Simulation summary

When a Ga atom (bonded to 4 O; 3.10 Å from the defect) at an O vacancy (charge +2; the missing O was bonded to 1 In, 1 Ga and 1 Zn; nearest metals In at 1.7 Å, Zn at 2.1 Å, Zn at 3.0 Å, Ga at 3.1 Å and Ga at 3.4 Å) in glassy InGaZnO$_4$ is calculated with HSE06 on r2SCAN geometries (remark: such values missed their lab check; a learned potential made the glass; includes a lasting rearrangement of the glass), the ⁷¹Ga quadrupole coupling constant (C_Q) is 29.3 MHz.